{"formula": "α-AlF3(01-12) at its sixfold site", "case": "reaction Al(SCH3)2* + F* → Al vacancy + AlF(SCH3)2(g) at a top Al atom (originally bonded to 6 F), 1.92 nm² cell", "xc": "RPBE//r2SCAN+rVV10", "remark": "not checked against measurements", "ΔE_des of the etch product [eV]": 2.47}